Simulation summary

Ti2Au3Zn3 (R3m, No. 160) | r2SCAN meta-GGA | avg. Im ε_inter for λ from 800 to 2500 nm 37
La2GaBi (Cmcm) | r2SCAN+rVV10 | avg. Im ε_inter for λ from 800 to 2500 nm 15
Ta2Cr3Ge (R-3m) | r2SCAN meta-GGA | avg. Im ε_inter for λ from 800 to 2500 nm 49
TaRuBe (P-62m, No. 189) | r2SCAN meta-GGA | avg. Im ε_inter for λ from 800 to 2500 nm 13
LiTl3Sb2Se6 (C2/m, No. 12) | r2SCAN+rVV10 | avg. Im ε_inter for λ from 800 to 2500 nm 11
Ni2Pt3Zn (P4/mmm, No. 123) | r2SCAN meta-GGA | avg. Im ε_inter for λ from 800 to 2500 nm 42
LaIrIn2Bi (P4/mmm, No. 123) | r2SCAN+rVV10 | avg. Im ε_inter for λ from 800 to 2500 nm 16
Sr2Pd5Au12 (R-3m, No. 166) | r2SCAN meta-GGA | avg. Im ε_inter for λ from 800 to 2500 nm 26
Ni2IrSn4 (C2/m) | r2SCAN meta-GGA | avg. Im ε_inter for λ from 800 to 2500 nm 27
Y8As3NSe4 (R-3m) | r2SCAN meta-GGA | avg. Im ε_inter for λ from 800 to 2500 nm 9.2
Pt3Rh2Se10 (P-3m1, No. 164) | r2SCAN+rVV10 | avg. Im ε_inter for λ from 800 to 2500 nm 30
Ca2Zn4AlGe3 (P-4m2, No. 115) | r2SCAN meta-GGA | avg. Im ε_inter for λ from 800 to 2500 nm 14
Y3Pt2Sn3 (Cmcm, No. 63) | r2SCAN meta-GGA | avg. Im ε_inter for λ from 800 to 2500 nm 27
Ag7Al2 (P-3m1) | r2SCAN meta-GGA | avg. Im ε_inter for λ from 800 to 2500 nm 9.6
CuNb2S6 (C2/m, No. 12) | r2SCAN+rVV10 | avg. Im ε_inter for λ from 800 to 2500 nm 10
La2Zn3Al5 (Ibam) | r2SCAN meta-GGA | avg. Im ε_inter for λ from 800 to 2500 nm 39